In1 La1 Sn1 Y1 in No. 38 by DFT-r2SCAN -> nearest-neighbour bond length d(In–Sn) 2.94 Å, nearest-neighbour bond length d(La–Sn) 3.25 Å, nearest-neighbour bond length d(Y–Sn) 3.27 Å
Ag1 Li2 Sb1 Se4 in No. 82 by r2SCAN+rVV10 -> nearest-neighbour bond length d(Sb–Se) 2.50 Å, nearest-neighbour bond length d(Li–Se) 2.51 Å, nearest-neighbour bond length d(Ag–Se) 2.62 Å
P3 Pt7 Sc1 Y2 in No. 119 by DFT-r2SCAN -> nearest-neighbour bond length d(Pt–P) 2.31 Å, nearest-neighbour Pt–Pt distance 2.85 Å, nearest-neighbour bond length d(Sc–Pt) 2.85 Å, nearest-neighbour bond length d(Y–P) 3.01 Å
C5H14Cl4N3Sb in P-1 by r2SCAN+rVV10 -> nearest-neighbour bond length d(N–H) 1.01 Å, nearest-neighbour bond length d(H–C) 1.09 Å, nearest-neighbour bond length d(N–C) 1.33 Å, nearest-neighbour bond length d(Sb–Cl) 2.40 Å, nearest-neighbour bond length d(H–Cl) 2.53 Å
Na1 O6 Sc1 Se2 in No. 62 by DFT-r2SCAN -> nearest-neighbour bond length d(Se–O) 1.69 Å, nearest-neighbour bond length d(Sc–O) 2.06 Å, nearest-neighbour bond length d(Na–O) 2.47 Å
H1 Ir1 S2 in No. 160 by r2SCAN+rVV10 -> nearest-neighbour bond length d(H–S) 1.40 Å, nearest-neighbour bond length d(Ir–S) 2.34 Å
AgTiTeO6 in C2/c by DFT-r2SCAN -> nearest-neighbour bond length d(Te–O) 1.90 Å, nearest-neighbour bond length d(Ti–O) 1.91 Å, nearest-neighbour bond length d(Ag–O) 2.17 Å
O7 Rb4 Si2 Zn1 in No. 2 by DFT-r2SCAN -> nearest-neighbour bond length d(Si–O) 1.60 Å, nearest-neighbour bond length d(Zn–O) 2.01 Å, nearest-neighbour bond length d(Rb–O) 2.80 Å
C2 Li1 O6 Yb1 in No. 15 by DFT-r2SCAN -> nearest-neighbour bond length d(C–O) 1.27 Å, nearest-neighbour bond length d(Li–O) 1.85 Å, nearest-neighbour bond length d(Yb–O) 2.34 Å
Au1 Ir3 La2 Sb4 in No. 115 by DFT-r2SCAN -> nearest-neighbour bond length d(Ir–Sb) 2.59 Å, nearest-neighbour bond length d(Au–Sb) 2.72 Å, nearest-neighbour bond length d(La–Ir) 3.47 Å
Ca1 F8 Hg3 in No. 221 by DFT-r2SCAN -> nearest-neighbour bond length d(Ca–F) 2.36 Å, nearest-neighbour bond length d(Hg–F) 2.40 Å
Br8 Ca2 K1 Y1 in No. 10 by r2SCAN+rVV10 -> nearest-neighbour bond length d(Y–Br) 2.77 Å, nearest-neighbour bond length d(Ca–Br) 2.84 Å, nearest-neighbour bond length d(K–Br) 3.08 Å
C6H5BKN3 in No. 2 by r2SCAN+rVV10 -> nearest-neighbour bond length d(C–H) 1.08 Å, nearest-neighbour bond length d(C–N) 1.15 Å, nearest-neighbour bond length d(B–C) 1.58 Å, nearest-neighbour bond length d(K–N) 2.73 Å
Li2 Mn1 S6 V2 in No. 12 by DFT-r2SCAN -> nearest-neighbour bond length d(V–S) 2.35 Å, nearest-neighbour bond length d(Mn–S) 2.37 Å, nearest-neighbour bond length d(Li–S) 2.55 Å
C10H17O2PS in No. 5 by r2SCAN+rVV10 -> nearest-neighbour bond length d(H–O) 0.98 Å, nearest-neighbour bond length d(C–H) 1.09 Å, nearest-neighbour bond length d(C–O) 1.42 Å, nearest-neighbour C–C distance 1.51 Å, nearest-neighbour bond length d(C–P) 1.81 Å, nearest-neighbour bond length d(P–S) 1.95 Å
ordered LiMg0.5Zn0.5As in No. 115 by DFT-r2SCAN -> nearest-neighbour bond length d(Li–As) 2.58 Å, nearest-neighbour bond length d(Zn–As) 2.58 Å, nearest-neighbour bond length d(Mg–As) 2.65 Å